Computed values

HSE06 run on GaAl4As3N2 in R3m (remark: doubtful: it includes the strain energy of another functional's geometry) finished: formation energy = -0.40 eV per atom